Relaxed structures from a DFT study of these cases:
- a layer of atomic O on the Si-terminated IrSi(011) surface; axes b < a < c, 10.2 O atoms/nm²
- subsurface interstitial O under the Si-terminated IrSi(011) surface; axes b < a < c
- inward diffusion of O at the Si-terminated IrSi(011) surface; axes b < a < c
- outward diffusion of O at the Si-terminated IrSi(011) surface; axes b < a < c
- the transition state for diffusion of O into the Si-terminated IrSi(011) surface; axes b < a < c

They can include metastable forms, forms that only their symmetry keeps from distorting, and reference structures, such as a clean host or a free molecule. Many lattices were held, and may come from another functional. Learned potentials proposed many of the starting structures, and made any amorphous part.

A slab (32 Ir, 8 O and 32 Si atoms), relaxed in rev-vdW-DF2 with the first 20 atoms held:
72
Lattice="9.0045 0 0 -2.1388 8.7468 0 0 0 24.1" pbc="T T F"
Si 1.628 0.965 5.5
Si 7.384 2.563 5.5
Si 5.061 5.339 5.5
Si 1.812 6.936 5.5
Ir 3.87 0.513 6.288
Ir 8.356 0.492 6.288
Ir 2.784 4.865 6.288
Ir 7.303 4.887 6.288
Ir 0.675 2.987 6.55
Ir 5.194 3.008 6.55
Ir -0.377 7.381 6.55
Ir 4.108 7.36 6.55
Si 6.166 0.937 7.338
Si 2.918 2.535 7.338
Si 0.594 5.311 7.338
Si 6.351 6.908 7.338
Si 2.835 0.018 8.418
Si 8.591 1.615 8.418
Si 6.268 4.391 8.418
Si 3.02 5.989 8.418
Ir -0.457 3.927 9.268
Ir 3.997 3.914 9.306
Ir -1.578 8.287 9.296
Ir 2.976 8.304 9.276
Ir 1.892 2.032 9.439
Ir 6.4 2.077 9.395
Ir 0.835 6.446 9.399
Ir 5.324 6.402 9.446
Si 4.125 1.574 10.197
Si -1.449 5.935 10.186
Si 7.385 0.05 10.274
Si 1.815 4.416 10.276
Si 7.418 3.373 11.336
Si 0.74 0.699 11.397
Si 4.141 5.074 11.423
Si 1.851 7.77 11.354
Ir 5.142 2.929 11.933
Ir -0.437 7.3 11.908
Ir 0.732 3.06 11.973
Ir 4.167 7.453 11.969
Ir 2.95 1.117 12.229
Ir 6.385 5.463 12.226
Ir 7.711 1.157 12.645
Ir 2.074 5.535 12.605
Si 5.333 0.661 12.943
Si -0.279 4.968 12.948
Si 6.443 7.671 13.217
Si 2.948 3.314 13.327
Ir 0.669 2.222 14.526
Ir 4.242 6.645 14.486
Ir -0.235 6.753 14.534
Ir 5.27 2.439 14.601
Ir 7.411 4.185 14.71
Ir 1.814 8.629 14.66
Si 2.015 6.309 15.022
Si 7.458 1.8 15.105
Si 1.628 0.3 15.524
Si 4.975 4.675 15.56
Ir 6.551 7.787 15.558
Ir 3.013 3.374 15.73
O 1.743 5.161 16.211
O 7.228 0.559 16.251
Si 0.216 4.366 16.307
Si 3.535 8.556 16.371
Si 7.129 5.734 16.504
Si 3.714 1.317 16.561
O 0.942 2.888 16.592
O 3.886 6.991 16.638
O 5.717 5.032 17.047
O 2.276 0.623 17.056
O 4.947 0.767 17.541
O -0.596 5.248 17.48

A slab (32 Ir, 8 O and 32 Si atoms), relaxed in rev-vdW-DF2 with the first 20 atoms held:
72
Lattice="9.0045 0 0 -2.1388 8.7468 0 0 0 24.1" pbc="T T F"
Si 1.628 0.965 5.5
Si 7.384 2.563 5.5
Si 5.061 5.339 5.5
Si 1.812 6.936 5.5
Ir 3.87 0.513 6.288
Ir 8.356 0.492 6.288
Ir 2.784 4.865 6.288
Ir 7.303 4.887 6.288
Ir 0.675 2.987 6.55
Ir 5.194 3.008 6.55
Ir -0.377 7.381 6.55
Ir 4.108 7.36 6.55
Si 6.166 0.937 7.338
Si 2.918 2.535 7.338
Si 0.594 5.311 7.338
Si 6.351 6.908 7.338
Si 2.835 0.018 8.418
Si 8.591 1.615 8.418
Si 6.268 4.391 8.418
Si 3.02 5.989 8.418
Ir 3.997 3.907 9.219
Ir -0.486 3.91 9.281
Ir -1.58 8.269 9.251
Ir 2.953 8.304 9.282
Ir 1.89 2.029 9.403
Ir 0.837 6.428 9.413
Ir 5.304 6.397 9.401
Ir 6.38 2.062 9.549
Si 1.822 4.373 10.154
Si 7.52 5.916 10.217
Si 5.251 8.731 10.243
Si 4.101 1.594 10.375
Si 0.794 0.741 11.339
Si 4.311 5.051 11.323
Si 7.362 3.482 11.388
Si 1.891 7.828 11.373
Ir 0.684 3.071 11.877
Ir -0.503 7.368 11.852
Ir 4.187 7.417 11.959
Ir 1.957 5.575 12.349
Ir 7.594 1.188 12.42
Ir 5.201 2.974 12.395
Ir 6.512 5.498 12.458
Ir 3.134 0.959 12.567
Si 2.922 3.363 12.694
Si 6.62 7.867 13.24
Si 5.413 0.561 13.33
Si -0.231 4.937 13.299
Ir 0.498 7.163 14.231
Ir 1.607 2.654 14.497
Ir 4.922 6.776 14.544
Si 8.55 1.377 14.647
Si 2.626 6.328 14.563
Ir 3.976 4.09 14.658
Si 6.266 4.802 14.802
Ir 6.043 2.356 15.04
Si 2.262 0.578 15.154
Ir -0.544 3.697 15.276
Ir 2.761 8.486 15.454
Ir -1.748 7.99 15.605
O 2.657 5.217 15.868
O 7.519 1.312 16.089
O 7.257 5.188 16.233
Si -0.33 6.199 16.25
Si 4.853 8.418 16.407
O 3.334 0.928 16.466
Si 3.714 2.607 16.556
Si 1.459 4.234 16.602
O 5.284 2.622 16.998
O 0.661 5.496 17.408
O 6.018 7.853 17.37
O 2.509 3.293 17.51

A slab (32 Ir, 8 O and 32 Si atoms), relaxed in rev-vdW-DF2 with the first 20 atoms held:
72
Lattice="9.0045 0 0 -2.1388 8.7468 0 0 0 24.1" pbc="T T F"
Si 1.628 0.965 5.5
Si 7.384 2.563 5.5
Si 5.061 5.339 5.5
Si 1.812 6.936 5.5
Ir 3.87 0.513 6.288
Ir 8.356 0.492 6.288
Ir 2.784 4.865 6.288
Ir 7.303 4.887 6.288
Ir 0.675 2.987 6.55
Ir 5.194 3.008 6.55
Ir -0.377 7.381 6.55
Ir 4.108 7.36 6.55
Si 6.166 0.937 7.338
Si 2.918 2.535 7.338
Si 0.594 5.311 7.338
Si 6.351 6.908 7.338
Si 2.835 0.018 8.418
Si 8.591 1.615 8.418
Si 6.268 4.391 8.418
Si 3.02 5.989 8.418
Ir -0.482 3.919 9.248
Ir 3.988 3.92 9.2
Ir -1.561 8.273 9.285
Ir 2.967 8.309 9.285
Ir 0.83 6.44 9.393
Ir 5.319 6.395 9.385
Ir 1.919 2.029 9.456
Ir 6.346 2.09 9.486
Si 7.409 0.037 10.224
Si 1.841 4.41 10.201
Si 7.506 5.9 10.214
Si 4.119 1.591 10.427
Si 7.311 3.399 11.349
Si 4.333 4.904 11.34
Si 0.832 0.712 11.384
Si 1.904 7.739 11.37
Ir 0.664 3.081 11.841
Ir -0.487 7.266 11.879
Ir 4.217 7.377 11.862
Ir 7.664 1.046 12.385
Ir 6.391 5.43 12.48
Ir 2.193 5.463 12.474
Ir 3.128 0.825 12.632
Ir 5.25 2.775 12.58
Si 2.956 3.213 12.852
Si -0.142 5.102 12.936
Si 5.464 0.373 13.345
Si 6.559 7.812 13.313
Ir 7.853 3.344 14.064
Ir 4.506 6.532 14.309
Ir 1.346 2.502 14.442
Ir 0.331 6.937 14.385
Ir 3.869 3.774 14.929
Si 6.017 4.669 14.892
Si 2.345 5.946 15.022
Si 2.016 0.458 15.189
Ir 6.161 1.766 15.334
Ir 2.465 8.262 15.343
Ir 7.036 7.859 15.619
Si -0.523 5.13 15.685
Si 8.51 1.466 15.758
O 6.897 5.515 16.118
Si 4.594 8.251 16.078
O 2.5 4.758 16.168
O 3.192 0.667 16.435
Si 3.792 2.251 16.773
Si 1.241 3.255 16.774
O 0.224 4.574 17.032
O 0.088 2.053 17.196
O 5.664 7.933 17.241
O 5.327 2.063 17.264
O 2.561 2.821 17.721

A slab (32 Ir, 8 O and 32 Si atoms), relaxed in rev-vdW-DF2 with the first 20 atoms held:
72
Lattice="9.0045 0 0 -2.1388 8.7468 0 0 0 24.1" pbc="T T F"
Si 1.628 0.965 5.5
Si 7.384 2.563 5.5
Si 5.061 5.339 5.5
Si 1.812 6.936 5.5
Ir 3.87 0.513 6.288
Ir 8.356 0.492 6.288
Ir 2.784 4.865 6.288
Ir 7.303 4.887 6.288
Ir 0.675 2.987 6.55
Ir 5.194 3.008 6.55
Ir -0.377 7.381 6.55
Ir 4.108 7.36 6.55
Si 6.166 0.937 7.338
Si 2.918 2.535 7.338
Si 0.594 5.311 7.338
Si 6.351 6.908 7.338
Si 2.835 0.018 8.418
Si 8.591 1.615 8.418
Si 6.268 4.391 8.418
Si 3.02 5.989 8.418
Ir -0.486 3.928 9.246
Ir 3.989 3.941 9.241
Ir -1.563 8.276 9.267
Ir 2.959 8.303 9.295
Ir 1.923 2.033 9.419
Ir 0.833 6.423 9.408
Ir 5.322 6.402 9.42
Ir 6.371 2.082 9.457
Si 1.827 4.401 10.235
Si 7.516 5.914 10.248
Si 4.142 1.618 10.349
Si 5.24 8.745 10.254
Si 0.813 0.717 11.339
Si 7.35 3.463 11.305
Si 4.27 4.986 11.388
Si 1.915 7.718 11.383
Ir 0.73 3.019 11.847
Ir -0.459 7.302 11.892
Ir 4.176 7.389 12
Ir 7.661 1.049 12.352
Ir 5.22 2.845 12.374
Ir 6.395 5.532 12.415
Ir 3.094 0.894 12.49
Ir 2.055 5.515 12.524
Si 2.962 3.221 12.931
Si 5.434 0.551 13.355
Si -0.154 5.353 13.404
Si 6.735 7.991 13.396
Ir 7.668 3.43 13.697
Ir 0.457 7.368 14.395
Ir 1.248 3.305 14.549
Ir 4.932 7.02 14.612
Ir 3.876 4.461 14.684
Si 2.587 6.381 14.846
Si 2.047 1.089 14.855
Si 6.239 4.938 15.03
Ir 6.17 2.202 15.35
Ir 2.599 8.645 15.476
Si -0.465 2.057 15.725
Ir -1.796 8.46 15.786
O 3.245 1.323 16.062
Si 6.888 0.094 16.226
O 7.272 5.461 16.22
Si 3.752 2.953 16.526
Si -0.303 6.326 16.452
Si 1.148 3.771 16.871
O 5.222 2.64 17.154
O -0.088 2.707 17.236
O 0.727 5.316 17.25
O -0.636 7.68 17.295
O 5.815 8.52 17.395
O 2.579 3.4 17.612

A slab (32 Ir, 8 O and 32 Si atoms), relaxed in rev-vdW-DF2 with the first 20 atoms held:
72
Lattice="9.0045 0 0 -2.1388 8.7468 0 0 0 24.1" pbc="T T F"
Si 1.628 0.965 5.5
Si 7.384 2.563 5.5
Si 5.061 5.339 5.5
Si 1.812 6.936 5.5
Ir 3.87 0.513 6.288
Ir 8.356 0.492 6.288
Ir 2.784 4.865 6.288
Ir 7.303 4.887 6.288
Ir 0.675 2.987 6.55
Ir 5.194 3.008 6.55
Ir -0.377 7.381 6.55
Ir 4.108 7.36 6.55
Si 6.166 0.937 7.338
Si 2.918 2.535 7.338
Si 0.594 5.311 7.338
Si 6.351 6.908 7.338
Si 2.835 0.018 8.418
Si 8.591 1.615 8.418
Si 6.268 4.391 8.418
Si 3.02 5.989 8.418
Ir 3.979 3.923 9.184
Ir -0.479 3.921 9.256
Ir -1.558 8.273 9.29
Ir 2.956 8.31 9.299
Ir 6.35 2.089 9.447
Ir 0.822 6.441 9.405
Ir 5.331 6.39 9.395
Ir 1.922 2.022 9.453
Si 7.411 0.035 10.212
Si 1.84 4.408 10.212
Si 7.515 5.904 10.256
Si 4.117 1.592 10.422
Si 7.328 3.372 11.337
Si 0.896 0.652 11.402
Si 4.309 4.857 11.352
Si 1.91 7.743 11.398
Ir 0.679 3.037 11.851
Ir 4.247 7.351 11.873
Ir -0.442 7.188 11.993
Ir 7.726 1.016 12.362
Ir 5.203 2.701 12.416
Ir 2.186 5.464 12.392
Ir 6.362 5.359 12.477
Ir 3.081 0.793 12.699
Si 2.906 3.183 12.905
Si -0.11 5.048 13.007
Si 5.515 0.387 13.261
Si 6.462 7.708 13.268
Ir 7.763 3.289 14.004
Ir 4.335 6.351 14.296
Ir 1.183 2.33 14.473
Ir 0.393 6.749 14.571
Si 5.835 4.539 14.905
Ir 3.479 3.858 15.002
Si 1.904 0.273 15.171
Ir 5.911 1.883 15.219
Ir 2.471 8.302 15.182
Ir 6.847 7.69 15.551
Si 8.152 1.227 15.701
Si -0.601 4.945 15.683
Si 2.318 5.782 15.691
O 6.82 5.301 16.146
O 3.106 0.588 16.368
Si 4.099 7.292 16.479
Si 3.571 2.217 16.722
Si 0.935 2.83 16.797
O 0.318 4.376 16.954
O 5.483 7.776 17.144
O -0.306 1.802 17.196
O 5.132 2.046 17.167
O 3.008 6.239 17.214
O 2.299 2.641 17.729

A slab (32 Ir, 8 O and 32 Si atoms), relaxed in rev-vdW-DF2 with the first 20 atoms held:
72
Lattice="9.0045 0 0 -2.1388 8.7468 0 0 0 24.1" pbc="T T F"
Si 1.628 0.965 5.5
Si 7.384 2.563 5.5
Si 5.061 5.339 5.5
Si 1.812 6.936 5.5
Ir 3.87 0.513 6.288
Ir 8.356 0.492 6.288
Ir 2.784 4.865 6.288
Ir 7.303 4.887 6.288
Ir 0.675 2.987 6.55
Ir 5.194 3.008 6.55
Ir -0.377 7.381 6.55
Ir 4.108 7.36 6.55
Si 6.166 0.937 7.338
Si 2.918 2.535 7.338
Si 0.594 5.311 7.338
Si 6.351 6.908 7.338
Si 2.835 0.018 8.418
Si 8.591 1.615 8.418
Si 6.268 4.391 8.418
Si 3.02 5.989 8.418
Ir 3.993 3.914 9.201
Ir -0.491 3.913 9.266
Ir -1.56 8.271 9.28
Ir 2.945 8.311 9.305
Ir 1.904 2.039 9.441
Ir 0.837 6.421 9.4
Ir 5.315 6.4 9.391
Ir 6.349 2.074 9.488
Si 7.406 0.026 10.245
Si 1.843 4.396 10.2
Si 7.506 5.911 10.231
Si 4.098 1.581 10.446
Si 7.306 3.41 11.335
Si 4.307 4.92 11.347
Si 0.896 0.727 11.363
Si 1.953 7.729 11.405
Ir 0.688 3.07 11.879
Ir -0.452 7.299 11.889
Ir 4.254 7.373 11.914
Ir 7.735 1.043 12.391
Ir 2.16 5.481 12.412
Ir 5.223 2.797 12.479
Ir 6.402 5.46 12.465
Ir 3.2 0.749 12.769
Si 2.882 3.122 12.853
Si -0.144 5.149 12.948
Si 5.56 0.44 13.397
Si 6.679 7.864 13.398
Ir 7.81 3.384 13.961
Ir 0.447 6.956 14.371
Ir 4.722 6.782 14.457
Ir 1.206 2.567 14.603
Ir 3.713 4.093 14.761
Si 6.012 4.776 14.872
Si 2.501 6.063 14.937
Si 2.18 0.494 15.171
Ir 5.812 2.238 15.162
Ir 2.556 8.415 15.425
Si -0.392 5.111 15.582
Ir -1.771 7.766 15.752
Si -0.083 1.272 16.097
O 7.037 5.478 16.087
O 7.253 1.144 16.182
Si 4.617 8.266 16.4
O 3.229 0.934 16.474
Si 3.731 2.61 16.651
Si 1.194 3.243 16.917
O 0.423 4.696 16.968
O 5.271 2.485 17.146
O 5.789 7.645 17.327
O 0.259 2.027 17.546
O 2.631 3.234 17.72

A slab (32 Ir, 8 O and 32 Si atoms), relaxed in rev-vdW-DF2 with the first 20 atoms held:
72
Lattice="9.0045 0 0 -2.1388 8.7468 0 0 0 24.1" pbc="T T F"
Si 1.628 0.965 5.5
Si 7.384 2.563 5.5
Si 5.061 5.339 5.5
Si 1.812 6.936 5.5
Ir 3.87 0.513 6.288
Ir 8.356 0.492 6.288
Ir 2.784 4.865 6.288
Ir 7.303 4.887 6.288
Ir 0.675 2.987 6.55
Ir 5.194 3.008 6.55
Ir -0.377 7.381 6.55
Ir 4.108 7.36 6.55
Si 6.166 0.937 7.338
Si 2.918 2.535 7.338
Si 0.594 5.311 7.338
Si 6.351 6.908 7.338
Si 2.835 0.018 8.418
Si 8.591 1.615 8.418
Si 6.268 4.391 8.418
Si 3.02 5.989 8.418
Ir 2.932 8.314 9.213
Ir -0.505 3.949 9.299
Ir 4.008 3.917 9.254
Ir -1.558 8.254 9.273
Ir 1.91 2.032 9.416
Ir 0.842 6.419 9.43
Ir 5.296 6.407 9.397
Ir 6.428 2.043 9.509
Si 1.831 4.39 10.227
Si 5.215 8.663 10.243
Si 4.15 1.595 10.297
Si 7.472 5.93 10.334
Si 0.821 0.7 11.335
Si 2.03 7.718 11.346
Si 7.431 3.506 11.41
Si 4.35 5.019 11.366
Ir 0.767 3.01 11.886
Ir -0.436 7.323 11.967
Ir 4.313 7.318 12.142
Ir 7.624 1.159 12.224
Ir 5.253 2.876 12.259
Ir 3.146 0.891 12.434
Ir 2.036 5.54 12.455
Ir 6.477 5.462 12.587
Si 2.98 3.206 12.826
Si 5.417 0.524 13.282
Si 6.696 8.004 13.418
Si -0.143 5.36 13.482
Ir 7.689 3.39 13.993
Ir 4.24 4.59 14.29
Ir 0.776 7.444 14.343
Si 2.947 6.547 14.51
Ir 1.449 3.57 14.577
Ir 7.615 0.902 14.903
Si 2.477 1.287 14.861
Ir 5.23 6.964 14.957
Ir 3.066 8.632 15.535
Si 6.376 4.541 15.611
Ir -1.235 8.531 15.733
O 3.798 1.674 15.916
Si -0.034 2.354 15.946
Si 4.105 3.345 16.264
Si -0.18 6.447 16.285
O 7.491 5.481 16.449
O 5.652 3.581 16.816
Si 1.497 4.146 16.871
Si 5.256 8.442 16.949
O 0.972 5.684 17.218
O 0.336 3.034 17.42
O 3.014 3.819 17.436
O 6.738 8.343 17.593
O 3.792 8.629 17.588

A slab (32 Ir, 8 O and 32 Si atoms), relaxed in rev-vdW-DF2 with the first 20 atoms held:
72
Lattice="9.0045 0 0 -2.1388 8.7468 0 0 0 24.1" pbc="T T F"
Si 1.628 0.965 5.5
Si 7.384 2.563 5.5
Si 5.061 5.339 5.5
Si 1.812 6.936 5.5
Ir 3.87 0.513 6.288
Ir 8.356 0.492 6.288
Ir 2.784 4.865 6.288
Ir 7.303 4.887 6.288
Ir 0.675 2.987 6.55
Ir 5.194 3.008 6.55
Ir -0.377 7.381 6.55
Ir 4.108 7.36 6.55
Si 6.166 0.937 7.338
Si 2.918 2.535 7.338
Si 0.594 5.311 7.338
Si 6.351 6.908 7.338
Si 2.835 0.018 8.418
Si 8.591 1.615 8.418
Si 6.268 4.391 8.418
Si 3.02 5.989 8.418
Ir -0.481 3.935 9.248
Ir 3.994 3.904 9.275
Ir -1.554 8.287 9.302
Ir 2.959 8.317 9.281
Ir 1.883 2.056 9.45
Ir 6.398 2.07 9.421
Ir 0.84 6.42 9.418
Ir 5.336 6.405 9.397
Si 7.428 0.067 10.255
Si 4.094 1.564 10.301
Si 1.791 4.371 10.32
Si 7.533 5.915 10.252
Si 7.452 3.392 11.285
Si 0.877 0.711 11.399
Si 4.257 5.013 11.359
Si 1.896 7.752 11.369
Ir -0.406 7.248 11.942
Ir 4.218 7.424 11.858
Ir 5.195 2.873 12.059
Ir 0.805 2.982 12.184
Ir 2.169 5.519 12.443
Ir 6.325 5.538 12.426
Ir 3.106 0.976 12.457
Ir 7.714 1.088 12.504
Si 2.999 3.301 13.138
Si 5.414 0.427 13.184
Si 6.578 7.781 13.166
Si -0.04 5.223 13.333
Ir 7.528 3.486 13.697
Ir 4.212 6.676 14.403
Ir 0.566 7.211 14.48
Ir 5.375 2.431 14.781
Ir 0.803 2.205 14.927
Si 5.815 4.964 14.887
Ir 3.431 4.147 15.214
Ir 6.005 8.679 15.239
Ir 4.565 0.094 15.315
Si 7.465 2.117 15.764
Si 2.171 6.035 15.799
Si 1.596 0.051 15.952
O 6.845 5.539 16.063
Si -0.692 6.255 16.256
Si 2.568 2.464 16.539
Si 3.955 7.609 16.582
O 3.009 0.855 16.771
Si 0.316 3.417 16.938
O 0.256 5.078 16.993
O -0.834 7.627 17.17
O 5.305 8.204 17.222
O 7.808 2.817 17.261
O 2.828 6.597 17.297
O 1.63 2.969 17.851

A slab (32 Ir, 8 O and 32 Si atoms), relaxed in rev-vdW-DF2 with the first 20 atoms held:
72
Lattice="9.0045 0 0 -2.1388 8.7468 0 0 0 24.1" pbc="T T F"
Si 1.628 0.965 5.5
Si 7.384 2.563 5.5
Si 5.061 5.339 5.5
Si 1.812 6.936 5.5
Ir 3.87 0.513 6.288
Ir 8.356 0.492 6.288
Ir 2.784 4.865 6.288
Ir 7.303 4.887 6.288
Ir 0.675 2.987 6.55
Ir 5.194 3.008 6.55
Ir -0.377 7.381 6.55
Ir 4.108 7.36 6.55
Si 6.166 0.937 7.338
Si 2.918 2.535 7.338
Si 0.594 5.311 7.338
Si 6.351 6.908 7.338
Si 2.835 0.018 8.418
Si 8.591 1.615 8.418
Si 6.268 4.391 8.418
Si 3.02 5.989 8.418
Ir 3.994 3.912 9.228
Ir -1.555 8.253 9.25
Ir 2.938 8.316 9.233
Ir -0.522 3.929 9.332
Ir 1.898 2.029 9.422
Ir 5.32 6.377 9.385
Ir 6.409 2.055 9.544
Ir 0.832 6.398 9.457
Si 5.256 8.693 10.15
Si 1.808 4.343 10.225
Si 4.135 1.633 10.32
Si 7.486 5.931 10.334
Si 0.787 0.696 11.305
Si 1.852 7.785 11.319
Si 7.358 3.529 11.435
Si 4.285 4.985 11.367
Ir 4.115 7.381 11.79
Ir 0.728 2.973 11.911
Ir -0.43 7.305 11.974
Ir 7.56 1.119 12.229
Ir 2.037 5.543 12.296
Ir 3.048 1.005 12.363
Ir 5.226 2.92 12.43
Ir 6.277 5.689 12.611
Si 2.953 3.322 13
Si 5.343 0.541 13.099
Si 6.834 8.067 13.359
Si -0.033 5.461 13.577
Ir 7.668 3.556 13.807
Ir 3.899 5.062 14.412
Ir 4.737 7.886 14.371
Ir 0.678 7.555 14.457
Ir -0.075 1.362 14.642
Ir 1.251 3.662 14.558
Si 6.239 5.191 15.046
Ir 4.647 0.559 15.302
Ir 5.591 2.935 15.408
Si 2.733 6.767 15.525
Si 1.692 0.479 15.87
Si 3.248 3.25 16.106
O 7.072 6.099 16.134
O 2.98 1.519 16.284
Si -0.411 6.718 16.392
Si 7.614 2.102 16.508
Si 4.239 8.413 16.6
Si 0.837 4.053 16.862
O 3.356 7.094 17.137
O -0.652 8.173 17.167
O 0.424 5.61 17.273
O -0.386 3.072 17.434
O 7.202 0.757 17.506
O 2.378 3.762 17.465

A slab (32 Ir, 8 O and 32 Si atoms), relaxed in rev-vdW-DF2 with the first 20 atoms held:
72
Lattice="9.0045 0 0 -2.1388 8.7468 0 0 0 24.1" pbc="T T F"
Si 1.628 0.965 5.5
Si 7.384 2.563 5.5
Si 5.061 5.339 5.5
Si 1.812 6.936 5.5
Ir 3.87 0.513 6.288
Ir 8.356 0.492 6.288
Ir 2.784 4.865 6.288
Ir 7.303 4.887 6.288
Ir 0.675 2.987 6.55
Ir 5.194 3.008 6.55
Ir -0.377 7.381 6.55
Ir 4.108 7.36 6.55
Si 6.166 0.937 7.338
Si 2.918 2.535 7.338
Si 0.594 5.311 7.338
Si 6.351 6.908 7.338
Si 2.835 0.018 8.418
Si 8.591 1.615 8.418
Si 6.268 4.391 8.418
Si 3.02 5.989 8.418
Ir -1.548 8.24 9.241
Ir -0.497 3.937 9.289
Ir 3.986 3.9 9.253
Ir 2.938 8.317 9.251
Ir 1.875 2.034 9.41
Ir 5.321 6.368 9.382
Ir 6.382 2.086 9.48
Ir 0.842 6.415 9.473
Si 5.247 8.691 10.085
Si 1.815 4.353 10.223
Si 7.52 5.947 10.301
Si 4.096 1.62 10.376
Si 0.815 0.741 11.307
Si 7.279 3.572 11.364
Si 4.219 4.978 11.399
Si 1.85 7.785 11.354
Ir 4.163 7.399 11.823
Ir 0.656 3.041 11.896
Ir 7.533 1.221 12.031
Ir -0.512 7.344 12.041
Ir 2.048 5.548 12.302
Ir 5.1 2.939 12.396
Ir 3.056 0.939 12.482
Ir 6.318 5.562 12.462
Si 5.436 0.538 13.09
Si 2.715 3.224 13.095
Si 6.468 8.027 13.123
Si -0.044 5.313 13.404
Ir 7.619 3.48 13.798
Ir 0.843 7.379 14.368
Ir 4.776 7.107 14.511
Ir 3.666 4.608 14.646
Ir 1.036 2.386 14.713
Ir 7.597 0.978 14.756
Si 6.116 5.138 15.015
Ir 4.894 0.29 15.299
Ir 5.605 2.787 15.374
Si 1.936 0.374 15.708
Si 2.61 6.417 15.712
O 7.165 5.778 16.121
Si 3.172 2.829 16.193
Si -0.365 6.493 16.178
O 3.295 1.113 16.503
Si 4.367 8.076 16.686
Si 0.699 3.572 16.766
Si 7.218 1.983 16.885
O 0.568 5.267 16.866
O -0.702 7.987 16.882
O 3.26 6.916 17.248
O 2.205 3.332 17.476
O -0.595 2.902 17.588
O 7.015 0.514 17.758

A slab (32 Ir, 8 O and 32 Si atoms), relaxed in rev-vdW-DF2 with the first 20 atoms held:
72
Lattice="9.0045 0 0 -2.1388 8.7468 0 0 0 24.1" pbc="T T F"
Si 1.628 0.965 5.5
Si 7.384 2.563 5.5
Si 5.061 5.339 5.5
Si 1.812 6.936 5.5
Ir 3.87 0.513 6.288
Ir 8.356 0.492 6.288
Ir 2.784 4.865 6.288
Ir 7.303 4.887 6.288
Ir 0.675 2.987 6.55
Ir 5.194 3.008 6.55
Ir -0.377 7.381 6.55
Ir 4.108 7.36 6.55
Si 6.166 0.937 7.338
Si 2.918 2.535 7.338
Si 0.594 5.311 7.338
Si 6.351 6.908 7.338
Si 2.835 0.018 8.418
Si 8.591 1.615 8.418
Si 6.268 4.391 8.418
Si 3.02 5.989 8.418
Ir -0.496 3.941 9.287
Ir 3.99 3.908 9.273
Ir -1.55 8.265 9.255
Ir 2.939 8.303 9.275
Ir 1.874 2.05 9.446
Ir 0.819 6.421 9.428
Ir 5.326 6.383 9.387
Ir 6.414 2.05 9.459
Si 5.273 8.722 10.138
Si 4.105 1.584 10.279
Si 1.796 4.381 10.31
Si 7.53 5.962 10.306
Si 7.425 3.47 11.344
Si 0.796 0.67 11.36
Si 4.258 4.981 11.388
Si 1.838 7.699 11.378
Ir 4.165 7.395 11.815
Ir 5.197 2.876 12.101
Ir 0.783 2.964 12.1
Ir -0.441 7.298 12.075
Ir 7.572 1.118 12.243
Ir 3.035 1.029 12.337
Ir 2.157 5.423 12.486
Ir 6.369 5.534 12.51
Si 5.325 0.471 13.053
Si 3.076 3.299 13.249
Si -0.189 5.2 13.167
Si 6.288 7.827 13.423
Ir 7.643 3.303 13.803
Ir 4.303 6.481 14.27
Ir 0.239 1.111 14.435
Ir 0.717 6.714 14.74
Ir 5.684 2.135 14.917
Ir 1.109 3.812 14.867
Si 6.061 4.886 14.914
Ir 2.422 8.634 15.138
Ir 3.913 3.89 15.358
Si -0.485 8.541 15.816
Si 2.531 5.776 15.872
Si 7.62 1.362 16.131
O 6.893 5.5 16.186
Si 4.136 7.623 16.315
Si 2.513 2.439 16.419
O 2.885 0.811 16.471
Si -0.636 6.118 16.589
O 5.154 8.692 17.011
Si 0.307 3.524 17.085
O -0.959 7.639 17.164
O 8.053 2.483 17.282
O 3.247 6.539 17.251
O -0.037 5.028 17.693
O 1.647 2.802 17.794

A slab (32 Ir, 8 O and 32 Si atoms), relaxed in rev-vdW-DF2 with the first 20 atoms held:
72
Lattice="9.0045 0 0 -2.1388 8.7468 0 0 0 24.1" pbc="T T F"
Si 1.628 0.965 5.5
Si 7.384 2.563 5.5
Si 5.061 5.339 5.5
Si 1.812 6.936 5.5
Ir 3.87 0.513 6.288
Ir 8.356 0.492 6.288
Ir 2.784 4.865 6.288
Ir 7.303 4.887 6.288
Ir 0.675 2.987 6.55
Ir 5.194 3.008 6.55
Ir -0.377 7.381 6.55
Ir 4.108 7.36 6.55
Si 6.166 0.937 7.338
Si 2.918 2.535 7.338
Si 0.594 5.311 7.338
Si 6.351 6.908 7.338
Si 2.835 0.018 8.418
Si 8.591 1.615 8.418
Si 6.268 4.391 8.418
Si 3.02 5.989 8.418
Ir 3.988 3.899 9.209
Ir -1.563 8.251 9.233
Ir -0.494 3.941 9.283
Ir 2.943 8.31 9.258
Ir 1.888 2.008 9.439
Ir 5.326 6.368 9.384
Ir 6.382 2.08 9.486
Ir 0.835 6.432 9.478
Si 5.252 8.705 10.108
Si 1.816 4.334 10.168
Si 7.52 5.972 10.343
Si 4.122 1.625 10.356
Si 0.793 0.661 11.335
Si 7.265 3.527 11.356
Si 4.236 4.926 11.386
Si 1.819 7.815 11.374
Ir 4.155 7.386 11.813
Ir 0.594 3.073 11.89
Ir 7.552 1.157 12.145
Ir 2.063 5.509 12.214
Ir -0.468 7.271 12.16
Ir 2.988 1.013 12.443
Ir 5.145 2.858 12.416
Ir 6.301 5.501 12.565
Si 5.378 0.491 13.131
Si 2.788 3.352 13.093
Si -0.172 5.068 13.157
Si 6.32 7.87 13.234
Ir 7.483 3.23 13.923
Ir 0.644 1.414 14.058
Ir 4.217 6.693 14.417
Ir 0.929 6.53 14.667
Si -0.051 8.585 14.82
Ir 7.244 0.536 14.921
Si 5.844 5.043 14.992
Ir 3.428 4.056 15.186
Ir 4.59 0.071 15.265
Ir 5.418 2.579 15.306
O -0.487 3.819 15.738
Si 2.051 2.25 15.849
Si -0.49 5.525 16.115
O 6.881 5.802 16.081
Si 2.623 6.008 16.141
O 2.751 0.685 16.22
Si 4.084 7.969 16.722
Si 6.691 1.701 17.025
O 1.283 2.567 17.314
Si -0.086 3.426 17.333
O 3.341 6.667 17.506
O -0.004 5.045 17.685
O 6.395 0.339 17.959
O 7.696 2.594 17.993
